formula & system & method & result \\
\hline
β-Si3N4(0001) with 6.0 F and 6.0 NH per nm² & recoil ejection of SiF from the surface, kick 25° from the outward normal at a random open azimuth to the group SiF as a whole, which has 3 Si-N bonds to the surface and whose Si lies 1.28 Å below the highest atom, 1.50 nm² cell at 0 K, one trajectory after a recoil of 21.89 eV & r²SCAN molecular dynamics & force pulling the SiF back (at 6.69 fs) 7.06 eV/Å; force pulling the SiF back (at 12.6 fs) 8.05 eV/Å; force pulling the SiF back (at 21.06 fs) 5.22 eV/Å; force pulling the SiF back (at 30.51 fs) 4.26 eV/Å; force pulling the SiF back (at 41.41 fs) 2.83 eV/Å; force pulling the SiF back (at 54.11 fs) 2.55 eV/Å \\
clean Si(100)-p(2×2) buckled-dimer surface after addition of 3.4 HF per nm² & recoil ejection of SiF from the surface, single trajectory, recoil energy 8.667 eV, whole SiF group kicked along the outward surface normal, 3 Si–Si bonds to the surface, group's Si atom 1.51 Å below the topmost atom, 1.18 nm² cell, 0 K & r²SCAN molecular dynamics & force pulling the SiF back (at 8.8 fs) 3.46 eV/Å; force pulling the SiF back (at 19.3 fs) 4.62 eV/Å; force pulling the SiF back (at 29.8 fs) 2.79 eV/Å; force pulling the SiF back (at 44.8 fs) 1.27 eV/Å; force pulling the SiF back (at 61.3 fs) 1.13 eV/Å; force pulling the SiF back (at 79.3 fs) 1.06 eV/Å \\